First-principles data

ScSnO2 (R-3m)
functional: rSCAN
remark: doubtful: it includes the strain energy of another functional's geometry
formation energy from the elements: -2.66 eV per atom